Calculated properties

[r2SCAN+SOC] W2MoSi6 in Fmmm: calculated band gap = 0.00 eV
[r2SCAN] Sr2CAs2ClBr in Cm, -1.5% uniaxial strain along [010] (remark: without LO-TO splitting): highest phonon wavenumber at q = 0 (without LO–TO splitting) = 1122 cm-1